Simulation summary

Task: estimate the PBEsol result for CdC4N2H4Cl2(100) (#12) (5.8 Å thin film).
Answer: ionization potential 6.32 eV

Task: estimate the rVV10 result for a free-standing 2D crystal of SnTeS4 (#12) (3 monolayers).
Answer: ionization potential 6.14 eV

Q: What does r²SCAN+rVV10 give for Li4CaSb2(11-20) (#166) (9.3 Å thin film)?
A: The ionization potential is 4.12 eV.

Q: What does LDA give for a free-standing 2D crystal of In3GaSe3S?
A: The ionization potential is 6.19 eV.